DFT results

HSE06 gives CdP₂Rb₄ [R3̄m] (remark: without LO-TO splitting) a highest zone-center phonon of 339 cm⁻¹.
PBEsol gives CdZr3N4 [I4/mmm] (remark: without LO-TO splitting) a highest zone-center phonon of 517 cm⁻¹.
rigid-ion Morse (force field) predicts that Ge₂O₆Sn [P3̄1m] (remark: without LO-TO splitting) has a highest zone-center phonon of 884 cm⁻¹.
PET-OMat-S (machine-learned potential) predicts that O₄SnZr [I4̄m2] (+1.6% biaxial strain parallel to (001)) (remark: without LO-TO splitting) has a highest zone-center phonon of 638 cm⁻¹.